| compound | case | method | remark | QCC C_Q for In-115 [MHz] | EFG asymmetry parameter η |
|---|---|---|---|---|---|
| melt-quenched amorphous InGaZnO4 (quench rate 270 K/ps) | In atom (bonded to 5 O; to 6 O without the defect; 2.39 Å from the defect) at an O vacancy (charge 0; the missing O was bonded to 3 In and 1 Ga; nearest metals In at 1.5 Å, In at 2.1 Å, In at 2.4 Å, Ga at 2.8 Å and In at 3.7 Å) | DFT-r2SCAN | such values missed their lab check, which had only other elements; a learned potential made the glass | -205 | 0.61 |
| a-InGaZnO (In:Ga:Zn = 1:1:2) | In atom (bonded to 5 O; 3.92 Å from the defect) at interstitial H (charge -1; as a hydroxyl; nearest metals Zn at 2.3 Å, Zn at 2.4 Å, In at 2.5 Å, Zn at 2.8 Å and Zn at 3.1 Å) | DFT-r2SCAN | such values missed their lab check, which had only other elements; a learned potential made the glass; metals trap two of the electrons, and in HSE06 such forms are almost never as stable as charge +1; the sign means little, as η is near 1 | -211 | 1 |